- ferroelectric Pca2_1 Hf0.5Zr0.5O2(001) film sandwiched between Mo(110) electrodes under short-circuit conditions, 8 cation planes thick, ordered alloy, epitaxially strained bcc Mo, ideally abrupt interfaces, single polar domain, polarization with cubic fluorite as zero, directed toward the top, extra O atom between bottom-counted cation planes 1 and 2, one per 79 Å², neutral: PBEsol with a finer k-mesh on r2SCAN+rVV10 geometries (remark: not checked against measurements; the defect may be spread over several sites) formation energy of the added O (relative to O2 at 0 K, uncorrected) -2.09 eV